Compound & Case & Functional & Remark & Result \\
\hline
aluminium nitride & Ga dopant on an Al site neighboring a Zr dopant on an Al site, in the q = +1 charge state & r²SCAN & such values missed their lab check & initial-state N 1s BE shift vs. pristine bulk (one atom, 1.2 Å from defect center) 1.03 eV; initial-state N 1s BE shift vs. pristine bulk (one atom, 2.1 Å from defect center) 0.74 eV; N 1s binding-energy shift from the defect-free crystal in the initial-state approximation (average of 2 atoms 2.5 Å from the defect center) 0.68 eV; N 1s binding-energy shift from the defect-free crystal in the initial-state approximation (average of 2 atoms 3.2 Å from the defect center) 0.73 eV; initial-state N 1s BE shift vs. pristine bulk (one atom, 3.4 Å from defect center) 0.60 eV; initial-state N 1s BE shift vs. pristine bulk (one atom, 4.3 Å from defect center) 0.91 eV \\
hexagonal boron nitride & B-on-N antisite neighboring a Si dopant on a B site, at the experimental lattice parameters, charge state +1 & r²SCAN & such values missed their lab check & initial-state N 1s BE shift vs. pristine bulk (one atom, 3.9 Å from defect center) 1.09 eV \\